Si2Cl6* scission to SiCl2SiCl3* + Cl* over Ni-terminated δ-phase Ni2Si (100) (lattice axes b < a < c) carrying 3.8 preadsorbed CO per nm², 1.05 nm² cell by RPBE//rev-vdW-DF2 (remark: the layer rearranges into a higher form than its reference, and a lower one may exist; DFT didn't follow the whole path; the reactant is unbound in this method, so this means little) => activation barrier from the adsorbed reactant 1.22 eV
SiH3CH3 on the Ni/Si-terminated (111) surface of NiSi at an initial Cl coverage of 6.9 atoms nm⁻², 1.16 nm² cell by RPBE//rev-vdW-DF2 (remark: the same calculation in rev-vdW-DF2 missed its lab check on clean surfaces) => adsorption energy (negative if bound) 0.53 eV